Simulation summary

Q: What does SevenNet-0 (machine-learned potential) give for Cd$_3$Mg$_3$S$_4$Se$_2$ (space group P3m1, #156)?
A: The Voigt–Reuss–Hill shear modulus is 11.83 GPa, the E$_{VRH}$ is 32.81 GPa, the elastic stiffness constant C$_{11}$ is 68.86 GPa, the elastic stiffness constant C$_{12}$ is 41.05 GPa, the elastic stiffness constant C$_{13}$ is 33.82 GPa and the elastic stiffness constant C$_{33}$ is 81.94 GPa.

Task: estimate the DFT-PBE result for a (110)-oriented slab of GaAs (gallium arsenide) (ca. 10 Å thick, outermost arsenic exchanged for phosphorus).
Answer: E$_{vac}$ − E$_{CBM}$ 4.23 eV

Q: What does PBE+D3 give for InGaPSb(11$\bar{2}$0) surface (space group R3m, #160) (4.3 Å thin film) (remark: doubtful: it includes the strain energy of another functional's geometry)?
A: The surface formation energy is 0.37 J m-2.

Task: estimate the DFT-PBE result for monoclinic NbTe$_2$(010) surface (space group C2/m, #12) (3.6 Å thin film).
Answer: surface formation energy 0.43 J m-2